{"compound": "CoSi₂ film grown by thermal ALD from sequential CoCl₂ and Si₂H₆ exposures, in that order, on Si-terminated CoSi₂(111)", "system": "doses: 10 Pa for 2 s then 100 Pa for 10 s, with 5 s purges", "method": "a mean-field microkinetic model on r2SCAN+rVV10//rev-vdW-DF2 (worse than guessing on published processes)", "remark": "this model missed its lab check; growth from the precursor alone may be false; some by-products' volatility is assumed; saturation is unsure, as dense layers rebuild the surface; self-limited growth; the amount may depend on the film's assumed reach", "net growth per cycle (GPC) of Co at 200 °C [atoms/nm²]": 11, "net growth per cycle (GPC) of Si at 200 °C [atoms/nm²]": 22}